Formula, Space group, Case, Method, Remark, Result
cubic metallic rhodium, #225, "sheared along [112̄] on (111), cell otherwise free to relax", r2SCAN, -, strain energy at 17.5% shear strain 131.4 meV/atom
bare Cu(111), -, "reaction Hf(NO3)4 → HfN4O12* (with its ring open) at a full inhibitor layer of acetic acid (bound by AcOH → C2H3O2* + ½ H2; 6.7 per nm²), 1.48 nm² cell, gas at 10 Pa", transition-state theory on optB88-vdW//r2SCAN+rVV10, "not checked against measurements; an unconfirmed saddle; the inhibitors move aside, over an unknown barrier; with estimated vibrations", "Arrhenius activation energy E_a with the adsorbed state as initial state, T = 250 °C 1.02 eV; log10 of the first-order rate constant for reaction of the adsorbed species, in s⁻¹, at 250 °C 3.2; log10 of the reverse rate constant in s⁻¹ at 250 °C 0.3; lg(r_f / s⁻¹) per site, reverse reaction excluded, T = 250 °C -3.9"
water attack on cluster-modeled GaAs (Ga(OH)₂(H₂O)-AsH₂) with Ga-As bond rupture in aqueous solution, -, "no further explicit waters, etchant at 1 mol/L, hydrolysis", ωB97M-V/SMD//B3LYP-D4, "this method missed its lab check; the metal has fewer neighbors than in many solids, so may react far more easily than its film; the metal may hold too few waters; ωB97M-V's barriers on metals are below measured ones", gas-phase electronic term ΔE‡_gas of the Gibbs energy of activation at 25 °C 63.1 kJ mol⁻¹; continuum solvation contribution to ΔG‡ at 25 °C 9.3 kJ mol⁻¹; zero-point component ΔE_ZPE of the Gibbs activation energy at 25 °C -3.3 kJ mol⁻¹; thermal enthalpy term in the activation free energy at 25 °C -4.8 kJ mol⁻¹; −TΔS‡ at 25 °C 33.7 kJ mol⁻¹
monoclinic (P21/c) Hf0.5Zr0.5O2 with Sr on 9.38% of the cation sites and compensating vacancies on 4.69% of the O sites, -, "stress-free, one quasi-random Zr15Hf14Sr3O61 cell", r2SCAN+rVV10, -, mean atomic charge of Sr from Bader analysis 1.59 e; mean atomic charge of Hf from Bader analysis 2.71 e; mean atomic charge of Zr from Bader analysis 2.67 e; mean atomic charge of O from Bader analysis -1.36 e
"pyrrole adsorbed on Si(100)-(2×1), with one OH and one H on each dimer, and every OH on the same side of the row", -, "non-dissociative adsorption, θ = 0.85 nm⁻²", r2SCAN+rVV10, not checked against measurements, binding energy to the surface (negative if bound) -0.62 eV
amorphous gallium-zinc oxide (1:2 Ga:Zn), -, "O atom (bonded to 1 Ga and 2 Zn; 3.36 Å from the defect) at an O vacancy (charge +2; the missing O was bonded to 1 Ga and 2 Zn; nearest metals Zn at 2.5 Å, Zn at 2.5 Å, Ga at 2.9 Å, Ga at 3.1 Å and Ga at 3.4 Å)", LAK on r2SCAN geometries, such values missed their lab check; a learned potential made the glass; includes a lasting rearrangement of the glass, C_Q (e²qQ/h) of ¹⁷O 4.62 MHz
clean Ge(001)-(2×1), -, "reaction GeCl4(g) → GeCl3* + Cl* (dissociative adsorption; the two halves go to facing atoms of two dimer rows) at whichever two nearby dimer atoms give the lowest path (bare Ge and bare Ge), 2.56 nm² surface cell", RPBE//r2SCAN+rVV10, r2SCAN+rVV10 missed its lab check on barriers; a barrierless path may exist, energy barrier measured from the adsorbed state 0.18 eV; E_TS relative to separated reactants 0.47 eV; backward reaction barrier 1.51 eV; effective energy barrier (largest climb from any state to any later state on the path) 0.47 eV
beta-silicon nitride, -, "point defect Taᵢ, charge -2, spin 1/2, about C1 symmetry, nucleus: Si with 4 N at 1.78 to 1.83 Å, 2.58 Å from the atom with the most spin", DD-PBE0 on HSE06 geometries, "a lower, rearranged state exists; the isotropic part lacks core polarization", isotropic hyperfine interaction with the ²⁹Si nucleus 14.6 MHz; ²⁹Si anisotropic HFCC A_aniso (A∥ = A_iso + 2A_aniso) -0.71 MHz
Ir(111)-(2×2) with 0.25 ML of O in fcc sites, -, "Si atom (in C3H9Si; bonded to 3 C, and to O of the surface) of reacted SiMe3Cl (split into C3H9Si (on O) and Cl (on Ir)), θ = 0.98 nm⁻²", PBEsol ΔSCF on r2SCAN+rVV10 geometries, "its lab check passed, but had no case like this; other products may be lower", silicon 2p3/2 electron binding energy below the Fermi level after calibration against a single experimental peak 100.14 eV
"methylated amorphous SiO2 (a model of SiOCH), with 2.8 Si-CH3 and 1.4 OH per nm²", -, "reaction [C4H12NSi]* + Ru(chd)(CO)3 → [C4H12NSi]Ru(chd)(CO)2* + CO (Ru(chd)(CO)3 = tricarbonyl(1,3-cyclohexadiene)ruthenium) at a full inhibitor layer of bis(dimethylamino)dimethylsilane (bound by SiMe2(NMe2)2 + H* → SiC4H12N* + C2H7N; 0.7 per nm²), 1.45 nm² cell, gas at 10 Pa", transition-state theory on ωB97M-V//r2SCAN+rVV10, not checked against measurements; an unconfirmed saddle; one patch of a glass that a learned potential made; the slab may have a lower form; with estimated vibrations, "lg(r_net / s⁻¹) per site, competing pathways excluded, T = 150 °C -15.4; lg(r_net / s⁻¹) per site, competing pathways excluded, T = 250 °C -12.7; lg(r_net / s⁻¹) per site, competing pathways excluded, T = 350 °C -10.9"
wurtzite Al₀.₆₇Sc₀.₃₃N containing 8.33 at.% yttrium relative to total cations, -, "(0001)-oriented film at +1% biaxial strain, single Al₂₈Sc₁₆Y₄N₄₈ special quasirandom structure, lowest unconstrained polarization-switching path found for 48 formula units", PBEsol, not checked against measurements, energy barrier for polarization reversal 47.9 meV per formula unit
the reaction MoH2Cp2* → MoH2(cyclo[CCHCHCHCH])(Cp)* + H* on Mo(110) precovered with 1.7 (Cp) per nm², -, 1.75 nm² cell, RPBE//rev-vdW-DF2, -, forward activation barrier from the adsorbed reactant 0.99 eV; apparent activation energy relative to the gas-phase reactant -0.32 eV